Calculated properties

We ran a collision-limit estimate on CCSD(T)//PBE0-D3(BJ) with Lindemann falloff on the gas-phase reaction CH3CH2NH2 → C2H5 + NH2 (remark: not checked against measurements) and found that its log₁₀ k_ub (s⁻¹), upper bound at T = 300 °C and p(N₂) = 100 Pa is -13.1.